Calculated properties

| Formula | Space group | Method | Bulk modulus K [GPa] |
|---|---|---|---|
| NiV | P4/mmm, tetragonal | HSE06 | 228 |
| CuLi5O2Te | P4/mmm, tetragonal | PBEsol | 48 |
| RbNaAuSb | Ama2 | PBEsol | 20 |
| Lu2STe | R3m, rhombohedral | PET-MAD-S 1.6 (machine-learned potential) | 83 |
| C2NZr3 | I4/mmm, tetragonal | PBEsol | 249 |
| Hf3AgGa2 | P4/mmm | PET-OMat-S (machine-learned potential) | 109 |
| FeNbV2 | Fm-3m, cubic | HSE06 | 216 |
| CuHfNi | I4mm, tetragonal | PBEsol | 165 |